Calculated properties

O vacancy near the SiO2/GaN interface, polar faces of GaN, 1.1 Å into the amorphous SiO2 from interface 2, the N face, (000-1), of GaN against SiO2, total charge 0, reaction: Si-Si + a free H atom → Si• + H-Si, or a bridge of H | LC-ωPBE (remark: one path at one site in one model; not checked against measurements) | reactant-state energy relative to the neutral site and a H atom in vacuum 0.02 eV | transition-state energy relative to the neutral site plus a free H atom 1.02 eV | final-state energy vs. neutral site plus a gas-phase H atom -1.00 eV